Compound, Symmetry, System, Functional, Work function [eV]
CuGa3La(001) surface, I4mm, "La-terminated, with Ga beneath", DFT-r2SCAN, 2.62
B2 InLa(111) surface, -, "La-terminated, with In beneath", DFT-r2SCAN, 2.50